DFT results

| crystal | symmetry | system | method | remark | result |
|---|---|---|---|---|---|
| MgZnO2 (magnesium zinc oxide) | #12 | under uniaxial strain of -3.6% in the [100] direction, other dimensions fixed | MACE-MPA-0 (machine-learned potential) | - | energy relative to the unstrained cell 12.42 meV/atom; uniaxial stress, positive in tension -11.30 GPa |
| Tl2Ba2CuO6 | I4/mmm | -0.5% uniaxial strain along [001] | PBEsol | - | energy relative to the unstrained cell 0.156 meV/atom |
| Ge1 N8 Si5 | #6 | (100) plane strained biaxially by -3.6%, remaining dimensions unchanged | r²SCAN | - | energy relative to the unstrained cell 55.39 meV/atom; mean in-plane stress, positive in tension -24.66 GPa |
| h-boron nitride | - | -1% [1-100] uniaxial strain | LDA | - | energy relative to the unstrained cell 2.531 meV/atom; uniaxial stress, positive in tension -8.859 GPa |
| KCu2TaSe4 | Ama2 | +1% biaxial strain in the (010) plane | PBEsol | - | energy relative to the unstrained cell 0.446 meV/atom |
| ScInAlN3 (scandium indium aluminum nitride) | #107 | under uniaxial strain of +2% in the [110] direction, other dimensions fixed | PET-OMAD-S (machine-learned potential) | - | energy relative to the unstrained cell 4.197 meV/atom; uniaxial stress, positive in tension 5.909 GPa |
| Ge1 Mg4 Si1 | #166 | (0001) in-plane biaxial strain of +1.6% | PET-MAD-S 1.6 (machine-learned potential) | - | energy relative to the unstrained cell 4.397 meV/atom; mean in-plane stress, positive in tension 1.995 GPa |
| face-centered cubic platinum | - | (001) in-plane biaxial strain of +0.8% | GFN1-xTB (tight binding) | - | energy relative to the unstrained cell 0.182 meV/atom; mean in-plane stress, positive in tension 0.155 GPa |
| zincblende indium(III) phosphide | #216 | (001) in-plane biaxial strain of +1% | Vashishta (force field) | - | energy relative to the unstrained cell 1.471 meV/atom; mean in-plane stress, positive in tension 0.924 GPa |
| Nb2TiVO8 | C2/m | +1.5% shear strain between [010] and [001] | PET-OMat-S (machine-learned potential) | - | energy relative to the unstrained cell 0.546 meV/atom; shear stress 1.027 GPa |
| Cd4 S1 Se2 Te1 | #156 | (0001) in-plane biaxial strain of +1% | Stillinger-Weber (force field) | - | energy relative to the unstrained cell 1.765 meV/atom; mean in-plane stress, positive in tension 0.991 GPa |
| LiAg3O2 | Ibam | +3.38% shear strain between [010] and [001] | PET-OMAD-S+D3(BJ) (machine-learned potential) | - | energy relative to the unstrained cell 1.322 meV/atom; shear stress 0.965 GPa |
| Cu2SnS3 | Cc | -2% biaxial strain in the (001) plane | PBEsol | - | energy relative to the unstrained cell 7.297 meV/atom; mean in-plane stress, positive in tension -2.844 GPa |
| S5 Se5 Sn3 Ti2 | #156 | (0001) in-plane biaxial strain of +1.5% | PET-OMAD-S+D3(BJ) (machine-learned potential) | - | energy relative to the unstrained cell 3.954 meV/atom; mean in-plane stress, positive in tension 1.993 GPa |
| Ag-Sn compound Ag2Sn3 | #164 | -1% [11-20] uniaxial strain | PBE | doubtful | energy relative to the unstrained cell 0.304 meV/atom |
| t-hafnia | - | (001) plane strained biaxially by +4.5%, remaining dimensions unchanged | PET-MAD-S 1.6 (machine-learned potential) | - | energy relative to the unstrained cell 81.91 meV/atom; mean in-plane stress, positive in tension 23.90 GPa |
| Au-Cu-Sn compound AuCuSn8 | #21 | +2% [100] uniaxial strain | MACE-MPA-0 (machine-learned potential) | - | energy relative to the unstrained cell 1.169 meV/atom; uniaxial stress, positive in tension 0.735 GPa |
| Ti3W3C5 (titanium tungsten carbide) | #8 | (001) in-plane biaxial strain of +0.8% | PET-OMat-S (machine-learned potential) | - | energy relative to the unstrained cell 1.884 meV/atom; mean in-plane stress, positive in tension 3.423 GPa |
| HfZr5N6 (hafnium zirconium nitride) | #12 | (100) in-plane biaxial strain of +1% | PET-OMAD-S (machine-learned potential) | - | energy relative to the unstrained cell 3.246 meV/atom; mean in-plane stress, positive in tension 4.349 GPa |
| HgSbSeS2 | - | sheet, +3.2% biaxial strain in its plane | PBE+D3(BJ) | - | energy relative to the unstrained cell 7.800 meV/atom; mean in-plane stress, positive in tension 0.988 N/m |
| O7 Sc2 Si1 Ti1 | #8 | +1% [100] uniaxial strain | rigid-ion Morse (force field) | - | energy relative to the unstrained cell 0.300 meV/atom; uniaxial stress, positive in tension 0.691 GPa |
| ZrTiSn2S8 (zirconium titanium tin sulfide) | - | two-dimensional crystal, biaxial in-plane strain ε = +1% | PBE | - | energy relative to the unstrained cell 1.737 meV/atom; mean in-plane stress, positive in tension 0.783 N/m |
| Ge2 Si3 Sn1 | #156 | +1.5% [1-100] uniaxial strain | PBEsol | - | energy relative to the unstrained cell 1.705 meV/atom; uniaxial stress, positive in tension 1.714 GPa |
| EuGaO3 (europium gallium oxide) | #12 | -1.6% [100] uniaxial strain | PET-OMat-S (machine-learned potential) | - | energy relative to the unstrained cell 1.244 meV/atom; uniaxial stress, positive in tension -1.698 GPa |
| rutile-type silicon dioxide | - | -1.2% [110] uniaxial strain | PBEsol | - | energy relative to the unstrained cell 2.251 meV/atom; uniaxial stress, positive in tension -7.217 GPa |
| Ga1 Ge2 In1 Te5 | #156 | (0001) in-plane biaxial strain of +1.5% | rev-vdW-DF2 | - | energy relative to the unstrained cell 2.566 meV/atom; mean in-plane stress, positive in tension 0.980 GPa |
| Ga5AlP6 (gallium aluminum phosphide) | #156 | (0001) in-plane biaxial strain of -1% | GFN1-xTB (tight binding) | - | energy relative to the unstrained cell 2.253 meV/atom; mean in-plane stress, positive in tension -1.635 GPa |
| O1 S1 Sn1 | #198 | +1% [110] uniaxial strain | rev-vdW-DF2 | doubtful: it includes the strain energy of another functional's geometry | energy relative to the unstrained cell 0.563 meV/atom |
| Ge1 Si1 | #12 | (100) in-plane biaxial strain of +1.5% | PET-OMat-S (machine-learned potential) | - | energy relative to the unstrained cell 5.129 meV/atom; mean in-plane stress, positive in tension 2.432 GPa |
| CrO3 | Ama2 | +3% uniaxial strain along [100] | PBE+D3(BJ) | - | energy relative to the unstrained cell 3.449 meV/atom; uniaxial stress, positive in tension 2.732 GPa |
| Ge1 O4 Si1 | #9 | (001) in-plane biaxial strain of +0.8% | MACE-MPA-0 (machine-learned potential) | - | energy relative to the unstrained cell 0.463 meV/atom; mean in-plane stress, positive in tension 0.560 GPa |
| Sc4InN5 (scandium indium nitride) | #87 | (100) in-plane biaxial strain of -0.8% | PBE | - | energy relative to the unstrained cell 1.994 meV/atom; mean in-plane stress, positive in tension -3.224 GPa |